First-principles data

Within transition-state theory on ωB97M-V//r2SCAN+rVV10 (no better than guessing on published processes), the initial uptake of Si2H6 with no inhibitor on Ge(100)-(2×1), with one H on each dimer atom versus amorphous SiO2 with 4.1 OH per nm² (precursor at 10 Pa) (remark: r2SCAN+rVV10 missed its lab check on sticking probabilities; first steps on ideal surfaces, not a film's selectivity; one patch of a glass that a learned potential made; the slab has a lower form; this approach missed its lab check on selectivity) is found to have a log10 of the uptake rate on hydrogen-terminated germanium relative to SiO2 at 400 °C of -2.7, a log10 of the uptake rate on hydrogen-terminated germanium relative to SiO2 at 500 °C of -2.0 and a log10 of the uptake rate on hydrogen-terminated germanium relative to SiO2 at 600 °C of -1.5.